Computed values

wurtzite AlN, B-Mg pair (BAl–MgAl), defect charge +1, Cs point symmetry
functional: HSE06 at r2SCAN's lattice
bond length B-N (the shortest at the defect): 1.474 Å